First-principles data

Compound & Symmetry & System & Theory & Remark & Result \\
\hline
rhombohedral InGa3AlSb5 & R3m & (0001)-plane biaxial strain: -1% & DFT-r2SCAN & - & unit cell dimension a 4.360 Å; lattice constant c 54.24 Å; mass density 5.354 g/cm³; mean nearest-neighbour distance 2.667 Å; minimum first-shell coordination distance d_min of Al 2.668 Å; d_max from Al to its first coordination shell 2.676 Å \\
hexagonal RhAl6Ge2 & P-62m & - & DFT-PBEsol & - & bulk resistivity at room temperature 14.0 μΩ-cm \\
cubic MnNi7 & Fm-3m & - & PBEsol+SOC & - & magnetic moment 0.96 μ_B/atom \\
orthorhombic SrCaTi2O6 & Imm2 & - & HISS & - & calculated band gap 4.43 eV \\
BaAl2AgGe & I4mm & - & DFT-r2SCAN & - & near-Fermi-level density of states (DOS, window half-width ≈ 0.2 eV) 0.241 states/eV per atom; free-carrier plasma energy averaged over all directions 3.892 eV; bare in-plane plasma frequency ωp,ab 4.669 eV; c-axis Drude plasma frequency 1.357 eV; ρ0λ averaged over transport directions 24.93 10⁻¹⁶ Ω m²; ρλ perpendicular to the c-axis 17.34 10⁻¹⁶ Ω m² \\
SrCd2F6 & P-31m & - & WC & - & effective mass of electrons 0.54 m₀ \\
Ca2Zn4SiGe3 & Amm2 & - & DFT-r2SCAN & doubtful: the cell and its end members may not have kept one structure & CaZn2Si2–CaZn2Ge2 mixing energy (I4/mmm endmembers as reference) 1.155 meV/atom \\
zinc blende cobalt mononitride & - & - & BEEF-vdW & - & near-Fermi-level density of states (DOS, window half-width ≈ 0.2 eV) 0.764 states/eV per atom; Fermi velocity averaged over the Fermi surface 4.797 10⁵ m/s \\
orthorhombic TiVP & Pmmn & - & MACE-MPA-0 (machine-learned potential) & doubtful & bulk elastic modulus 211 GPa \\
Rb2TeBr4 & I4/mmm & - & DFT (LDA) & - & bulk elastic modulus 14 GPa \\
hexagonal ordered NbSe0.75S0.25 & P-6m2 & at 15 gigapascals & DFT-r2SCAN & - & calculated band gap 0.00 eV \\
trigonal Ti2Sn3C5 & P3m1 & - & DD-r2SCANH & - & calculated band gap 1.52 eV \\